DFT results

Crystal & Symmetry & System & Functional & Theoretical band-gap energy [eV] \\
\hline
ordered Sn$_{0.5}$Ge$_{0.5}$S & Cmc2$_1$ & - & GW (G0W0@PBEsol) & 0.84 \\
H2Cd2O2BrCl & P3m1 & 3 + 3 superlattice & DFT-LDA & 1.34 \\